DFT results

HSE06 gives O7 P2 Rb1 Y1 (P2$_1$/c) a computed E$_{gap}$ of 6.87 eV. r2SCAN gives Be4 K1 P3 (P4/mmm) a computed E$_{gap}$ of 1.05 eV.